Simulation summary

Compound	Symmetry	Theory	Result
orthorhombic AgC3ON3	No. 61	hybrid DFT (HSE06)	computed minimum direct band gap 3.02 eV; computed band-gap energy (incl. SOC) 2.99 eV
α-Se4N4	-	hybrid DFT (HSE06)	computed minimum direct band gap 2.74 eV; computed band-gap energy (incl. SOC) 2.73 eV
BaAg2CuV2O8	P-1	DFT (r2SCAN)	computed minimum direct band gap 1.15 eV
orthorhombic CdMnSnO4	No. 74	hybrid DFT (HSE06)	computed minimum direct band gap 0.75 eV; theoretical density 6.27 g/cc; energy relative to competing phases -3 meV/atom